Calculated properties

An interstitial platinum atom (Pt_i) in cubic ordered Mg0.75Cd0.25Te (P-43m) (alloy with an ordered atomic arrangement) was studied in r2SCAN+rVV10 (remark: this charge state isn't settled), where its nearest-neighbour Pt–Te distance, charge state +2 equals 2.51 Å.

Within HSE06, an interstitial silicon atom (Si_i) in rhombohedral Bi3SbTe6 (R-3m) (alloy with an ordered atomic arrangement) (remark: a lower state may be missing; a further charge may be stable; this method missed its lab check) is found to have a highest stable charge q of 4 e and a lowest thermodynamically stable charge state of 0.00 e.

Within PBEsol on rescaled r2SCAN geometries, cleavage through a sheet of Sb on Si sites in the (111) plane of cubic cobalt silicide CoSi2 (Fm-3m) (fluorite-type structure, 2.05 Sb per nm² (1 per 4 primitive surface cells), charge-neutral cell, cleaved between atomic planes 1.53 Å apart, Si-terminated on both sides) (remark: not checked against measurements) is found to have a change in relaxed work of separation per Sb atom (bulk-to-surface segregation energy, negative if embrittling) of -2.16 eV, a relaxed (W_sep − W_sep,pure)/W_sep,pure of -20.7 % and a relaxed work of separation W_sep (both surfaces combined) of 2.71 J/m2.

Pca2₁ Hf0.5Zr0.5O2 ((101)-oriented film at -3% epitaxial strain, biaxial, one Hf16Zr16O64 special quasirandom structure, uniform switching through the Pbcm phase, oxygen ions passing through the cation planes) was studied in PBEsol (remark: the same calculation in r2SCAN+rVV10 missed its lab check; real films switch at far lower fields), where its intrinsic coercive field from the maximum slope of the switching path, forward equals 13.2 MV/cm and its intrinsic coercive field from the maximum slope of the switching path, backward equals 13.4 MV/cm.

A niobium dopant on a zirconium site (Nb_Zr) in monoclinic O2Zr (charge -1, spin 1, about C1 symmetry, nucleus: Zr with 7 O at 2.05 to 2.29 Å, 3.43 Å from the atom with the most spin) was studied in DD-PBE0 on HSE06 geometries (remark: hardly checked against measurements for such a metal; the isotropic part is numerically unsure by about 3 MHz; the isotropic part lacks core polarization), where its isotropic component of the ⁹¹Zr hyperfine tensor equals -2.28 MHz.

Within RPBE-D3//r2SCAN+rVV10, RuO4 adsorbed on hydroxylated rutile SnO2(110), with 4.7 terminal OH and 4.7 bridging OH per nm² (coverage 0.78 per nm², intact) (remark: not checked against measurements; depends on the slab's thickness) is found to have an E_ads (negative for stable adsorption) of -0.44 eV.

Within r2SCAN+rVV10, In-site Nb in free-standing InSe single layer (remark: such values missed their lab check) is found to have an E(-1/0) - E_VBM of 2.26 eV, an E_CBM - E(-1/0) of -0.19 eV and a defect level ε(0/-1) with respect to the vacuum level of -4.01 eV.

the homogeneous gas-phase protolytic reaction between RuO(OH)F3 and H2O producing RuO(OH)2F2 and HF was studied in transition-state theory with Eckart tunneling on CCSD(T)//ωB97X-D3(BJ) (remark: the same calculation in ωB97M-V missed its lab check on rates; its basis overbinds saddles with such heavy atoms, so the barrier is probably too low), where its log₁₀ of the rate coefficient in cm³ molecule⁻¹ s⁻¹ at 100 °C in the high-pressure limit equals -15.2, its log₁₀ of the rate coefficient in cm³ molecule⁻¹ s⁻¹ at 200 °C in the high-pressure limit equals -15.0, its log₁₀ of the rate coefficient in cm³ molecule⁻¹ s⁻¹ at 300 °C in the high-pressure limit equals -14.8 and its log₁₀ of the rate coefficient in cm³ molecule⁻¹ s⁻¹ at 400 °C in the high-pressure limit equals -14.7.

Interstitial H next to a vacancy of Ti in TiSi2 (Fddd) (with a the shortest axis and c the longest) was studied in LAK + defect scattering theory (remark: not checked against measurements), where its average residual resistivity per at.% over crystal directions, dilute limit equals 29.5 μΩ cm per at.%.

Within B2GP-PLYP-D3(BJ)//ωB97X-D3(BJ), the gas-phase dissociative ionization e⁻ + IrCp(CO)(thf) → IrCp(CO) + THF⁺ + 2 e⁻ (thf: tetrahydrofuran) (remark: not checked against measurements; a ground state's spin is unsure) is found to have a thermochemical threshold at 0 K of 10.72 eV.

The tin-aluminum pair (Sn_C–Al_C) in diamond (C) (charge 0, spin 1/2, about Cs symmetry, nucleus: C with 4 C at 1.50 to 1.55 Å, 4.33 Å from the atom with the most spin, mean of 2 alike) was studied in r2SCAN on HSE06 geometries (remark: in a test radical the isotropic part was over 25% off the all-electron value), where its carbon-13 contact hyperfine coupling equals 18.4 MHz and its axial component b of the carbon-13 hyperfine tensor (A∥ = a + 2b) equals 1.69 MHz.

Within r2SCAN on HSE06 geometries, a gold dopant on a silicon site (Au_Si) in 3C-CSi (3C, charge state +2, S = 1/2, approx. C_3v symmetry) is found to have a total spin population on the Au atoms of 0.18 electrons, a total spin population on the C atoms of 0.75 electrons and a total spin population on the Si atoms of 0.07 electrons.

The solute Si on the (111) surface of Rh (Fm-3m) (unreconstructed, with the B step (close-packed, with a triangular microfacet), on the vicinal (332) surface with terraces 12.3 Å wide, one Si per 8.0 Å of step, relative to Si in place of a top-layer Rh atom in the terrace's middle) was studied in RPBE on rescaled PBEsol geometries (remark: not checked against measurements), where its site energy for substitution of a step-edge Rh atom equals -0.35 eV, its site energy of the solute embedded in the lower terrace in place of a top-layer rhodium atom at the step foot equals 0.23 eV, its energy of the adatom site at the step, with the extra Rh atom at its bulk chemical potential equals -0.05 eV and its site energy of the solute adsorbed on the terrace, with a bulk reservoir for the extra rhodium atom equals 0.66 eV.

Si–Sn bond oxidation in SiH2(OH)-SnH3 (SiGeSn cluster model) by aqueous H2O2 (3 more waters included explicitly, 1 mol dm⁻³ etchant, oxidation proceeds stepwise) was studied in PBE0-D3(BJ)/SMD//B3LYP-D4 (remark: this method missed its lab check), where its log10 of the reaction rate per bond in 1/s from the Eyring equation at 25 °C with 1 M etchant equals 0.5.

Within ωB97M-V//r2SCAN+rVV10, HBr on the clean TiO2-terminated tetragonal SrTiO3(001) surface (coverage 0.83 × 10¹⁴ cm⁻², molecular state) (remark: not checked against measurements; the real surface's reconstruction is left out; at best metastable, as a reacted form is lower in r2SCAN+rVV10) is found to have an E_ads (negative for stable adsorption) of -0.38 eV.

Within PBEsol on HSE06 geometries, the copper-strontium pair (Cu_i–Sr_Hf) in monoclinic HfO2 (P21/c) (charge +2, spin 1/2, about C1 symmetry, nucleus: Hf with 7 O at 2.02 to 2.29 Å, 3.93 Å from the atom with the most spin) is found to have a net unpaired spin inside the atomic Voronoi polyhedron of 0.006 electrons.

Within r2SCAN+rVV10//rev-vdW-DF2, CH2CHNH2/NiAl(100) (Al-terminated) (remark: the same calculation in rev-vdW-DF2 missed its lab check) is found to have an adsorption energy (negative values indicate binding) of -2.82 eV and a formation energy relative to CH4(g), NH3(g) and H2(g) of 0.31 eV.

V_Ga near the Al2O3/In0.5Ga0.5As(001) interface with As termination (5.4 Å from interface 1 toward the In0.5Ga0.5As bulk, top As-terminated (001) In0.5Ga0.5As/Al2O3 boundary, bonds to 4 As) was studied in HSE06 (remark: one site in one model; a metastable level; this method missed its lab check), where its vertical transition level relative to the valence band maximum of In0.5Ga0.5As, q = -2 → -3 equals 0.82 eV, its structural relaxation energy after vertical charging, q = -2 to q = -3 equals 0.30 eV, its vertical transition level relative to the valence band maximum of In0.5Ga0.5As, q = -3 → -2 equals 0.37 eV, its structural relaxation energy after vertical charging, q = -3 to q = -2 equals 0.15 eV and its mass-weighted distortion ΔQ (-2/-3) equals 4.6 amu^½ Å.

Within B3LYP-D4/C-PCM with no outer waters, [HgBr(H2O)4]⁺(aq) (singlet complex with a distorted square-pyramidal structure) is found to have a r(O–H) for the most positive H of 0.973 Å, an E_ZPE of 250.9 kJ/mol and a coordination number of the Hg center of 5.

Within PBEsol ΔSCF on r2SCAN+rVV10 geometries, an O atom (in CH3O2; bonded to H and C) of reacted HCOOH (turned into CH3O2 (with H from the slab, on Si)) on Si(110), with one H on each top Si atom (coverage 0.80 per nm²) (remark: not checked against measurements; other products may be lower) is found to have a BE(O 1s) − BE(O 1s of O bonded to H and C in gaseous HCOOH) of -2.99 eV.

Within r2SCAN+rVV10//rev-vdW-DF2, the reaction Hf(NH3)(Cp)* → Hf(Cp)* + NH3* on Hf/N-terminated HfN(100) (remark: the same calculation in rev-vdW-DF2 missed its lab check; only an estimate, as no saddle converged) is found to have an E_a from the adsorbed reactant of 0.29 eV.

a single Ti adatom at a triangular-microfacet step edge (B step) on the (0001) face of Ru was studied in transition-state theory on RPBE with PBEsol's prefactor (remark: the same calculation in r2SCAN+rVV10 missed its lab check on barriers), where its per-path rate constant for interlayer hopping down the step at 25 °C equals 0.68 s⁻¹, its per-path rate constant for interlayer hopping down the step at 100 °C equals 240 s⁻¹, its per-path rate constant for interlayer hopping down the step at 250 °C equals 190000 s⁻¹ and its per-path rate constant for interlayer hopping down the step at 400 °C equals 7.9e+06 s⁻¹.

A Ga atom (bonded to 5 O; 3.50 Å from the defect) at interstitial H (charge -1; as a hydroxyl; nearest metals Ga at 2.4 Å, Ga at 2.5 Å, In at 3.1 Å, Ga at 3.3 Å and Ga at 3.3 Å) in amorphous In-Ga-Zn oxide (In:Ga:Zn = 1:2:1) was studied in r²SCAN (remark: such values missed their lab check; a learned potential made the glass; metals trap two of the electrons, and in HSE06 such forms are almost never as stable as charge +1; includes a lasting rearrangement of the glass), where its gallium-71 quadrupolar coupling C_Q equals -8.7 MHz and its electric-field-gradient (EFG) asymmetry η equals 0.59.

the CH3CHCH* → CH3CCH* + H* step on the (001) face of Al/Cu-terminated η2-CuAl, indexed with b < c < a was studied in harmonic transition-state theory on optB88-vdW//rev-vdW-DF2 (remark: the same calculation in rev-vdW-DF2 missed its lab check on barriers), where its lg(k_fwd/s⁻¹) at 200 °C equals 3.7, its lg(k_fwd/s⁻¹) at 300 °C equals 5.2, its lg(k_fwd/s⁻¹) at 400 °C equals 6.3 and its log10(k_rev/s⁻¹) at 300 °C, per site at unit coverages equals 4.8.

Within r2SCAN+rVV10, an MFM capacitor at V = 0 (film: Pca21 HfO2 (001), both electrodes: Mo (110)) (8 cation planes thick, bcc Mo strained to fit the film, abrupt single-domain model, polarization counted from cubic fluorite, with 1/2 O removed for each outermost cation at its top interface, polarized away from the top interface, planes counted from the interface that the polarization points away from) (remark: not checked against measurements) is found to have a mean Bader charge per cation in cation plane 7 of 2.65 e and a mean Bader charge per cation in cation plane 8 of 2.29 e.

the ε-TaN(10-11) surface reaction Ta(NH2)I4(ad) + H(ad) → Ta(NH2)I3(ad) + HI(ad) (N termination) was studied in optB88-vdW//rev-vdW-DF2 (remark: the same calculation in rev-vdW-DF2 missed its lab check; the barrier may be far too high, as the path may not begin at the reactant's lowest pose; no saddle, and the path may rise further), where its maximum energy along the proposed reaction path, relative to the separately adsorbed reactants equals 2.27 eV.

Within rev-vdW-DF2//r2SCAN+rVV10, the reaction Y(SCH3)* + CH3SH(g) → Y(SCH3)2* + H* (on O) at a top Y atom (originally bonded to 5 O) on adsorbate-free Y2O3(111) (bixbyite) (1.94 nm² slab cell) (remark: not checked against measurements; a state may be metastable) is found to have a ΔE of ligand uptake of -1.02 eV.

An In atom (bonded to 5 O at 2.05 to 2.21 Å) in amorphous In-Ga-Zn-O (In:Ga:Zn = 5:1:3) (no defects, quench #6) was studied in HSE06 on r2SCAN geometries (remark: such values missed their lab check, which had only other elements; a learned potential made the glass), where its ¹¹⁵In quadrupolar coupling constant C_Q equals -189 MHz.

A Zn atom (with a share of the trapped electrons; neighbours O at 1.94 and 1.98 Å; nearest metal Ga at 2.43 Å; 1.22 Å from the defect) at an O vacancy with one H 3.9 Å away (charge -1; as H on metal; the missing O was bonded to 2 Ga and 1 Zn; the metals nearest to the vacant site are Zn at 1.2 Å, Ga at 1.8 Å, Ga at 2.2 Å, Zn at 3.1 Å and Zn at 3.6 Å) in amorphous In-Ga-Zn-O (In:Ga:Zn = 1:3:2) was studied in r²SCAN (remark: such values missed their lab check; a learned potential made the glass; metals trap two of the electrons, and in HSE06 such forms are almost never as stable as charge +1; includes a lasting rearrangement of the glass), where its C_Q (e²qQ/h) of ⁶⁷Zn equals 44.9 MHz and its electric-field-gradient (EFG) asymmetry η equals 0.24.

Within r²SCAN, interstitial Ti in amorphous AlN (+2 charge state, Fermi level at the middle of the gap, averaged over supercells using the most stable site in each) (remark: not checked against measurements; a learned potential made the glass) is found to have a formation energy in the Ti-rich limit (bulk Ti reference) of 0.40 eV and an insertion energy relative to an isolated Ti atom of -4.24 eV.

Be on Al's site next to Mg on Al's site in wurtzite AlN (P63mc) (charge -1, spin 1/2, about Cs symmetry, nucleus: N with 3 Al at 1.84 to 1.87 Å and 1 Mg at 2.01 Å, 3.38 Å from the atom with the most spin, mean of 2 alike) was studied in r2SCAN on HSE06 geometries (remark: the sign means little, as η is near 1), where its ¹⁴N quadrupole coupling constant e²qQ/h equals -0.48 MHz.

an O dangling bond (backed by one Ge) near the interface of GeO2 on Ge(110) (at a depth of 1.6 Å in amorphous GeO2 from interface 1) was studied in HISS (remark: one site in one model; the defect moves or rebonds away from this site; a nearby site is lower; a lower state of another sort isn't counted; its rebonding leaves an atom further out short of a bond; the same calculation in HSE06 missed its lab check), where its (0/-1) charge transition level above the Ge VBM equals 0.90 eV.